DFT results

(001) ordered Ga0.5Al0.5Cl2 surface (P21/c), 4.7 Å thin film by vdW-DF3-opt2 → calculated smallest direct gap 4.380 eV